First-principles data

r²SCAN on r²SCAN+rVV10 geometries predicts that a surface Mo atom (bonded to 2 O and 10 Mo, and to Cl of the adsorbate; 1.1 Å below the adsorbate-free surface's top heavy atom) beside intact adsorbed AlMe2Cl on (110) surface of molybdenum with a 2×1 superstructure of oxygen in threefold hollows at half-monolayer coverage (adsorbate coverage of 0.89 per nm²) (remark: at best metastable, as a reacted form is lower) has a Bader effective charge of molybdenum in the ground state of 0.63 e and a Bader atomic charge q(Mo) in the core-hole final state, hole charge counted of 0.18 e.